DFT results

Calculations on W(CO)$_6$ on an amorphous SiO$_2$ film surface with [OH] = 4.1 nm⁻² (undissociated, 0.69 molecules/nm²) with r²SCAN+rVV10 (remark: one small patch, and a learned potential made the glass; the surface is metastable, as it has a lower form) yield a net Bader charge on the adsorbate of 0.00 e and a vacuum level shift on adsorption of 0.08 eV.

Calculations on SF4 adsorbed on bare Si(100), with buckled dimers (p(2×2)) (coverage 0.85 per nm², intact) with r²SCAN+rVV10 (remark: at best metastable, as a reacted form is lower in r2SCAN+rVV10) yield a net Bader charge on the adsorbate of -1.01 e and a vacuum level shift on adsorption of 0.63 eV.

With rev-vdW-DF2, we obtain for Si-terminated hexagonal MoSi$_2$(10$\bar{1}$1) with adsorbed CH$_3$CH$_2$CH$_2$ a net Bader charge on the adsorbate of -0.60 e, a work function change on adsorption (one adsorbate per 1.07 nm²) of -0.47 eV and a highest harmonic wavenumber of the adsorbate of 3005 cm-1.

With rev-vdW-DF2, we obtain for O$_3$ on Ru(0001) in the presence of preadsorbed EtCp (1.9 ligands/nm²) (supercell area of 1.59 nm²) (remark: includes a transfer of charge that depends on the cell, and is probably overstated; an adsorbed state may be short-lived; only a state on top of the layer, and a chemisorbed one may have been missed; it may split as it lands) a net Bader charge on the adsorbate of -0.61 e, a work function change on adsorption of 0.81 eV and a highest harmonic wavenumber of the adsorbate of 1003 cm-1.

Calculations on Mo(C$_6$H$_6$)$_2$ on clean TiN(100) (undissociated, 0.86 molecules/nm²) with r²SCAN+rVV10 yield a net Bader charge on the adsorbate of -0.06 e and a work function change on adsorption of -0.45 eV.

With r²SCAN+rVV10, we obtain for the HCl adsorption complex on clean Nb(110) (undissociated, 0.81 molecules/nm²) (remark: at best metastable, as a reacted form is lower in r2SCAN+rVV10) a net Bader charge on the adsorbate of -0.04 e and a work function change on adsorption of -0.39 eV.

With rev-vdW-DF2, we obtain for CH3CNCH3 adsorbed on Cu(111) a net Bader charge on the adsorbate of -0.32 e, a work function change on adsorption (one adsorbate per 0.9 nm²) of -1.04 eV and a highest harmonic wavenumber of the adsorbate of 3036 cm-1.

With r²SCAN+rVV10, we obtain for atomic N adsorbed on bare rutile TiO2(110) (coverage 0.87 per nm²) (remark: at best metastable, as a reacted form is lower in r2SCAN+rVV10) a net Bader charge on the adsorbate of -0.32 e, a vacuum level shift on adsorption of 0.02 eV and a magnitude of the adsorbate's Hirshfeld spin moment of 0.61 μB.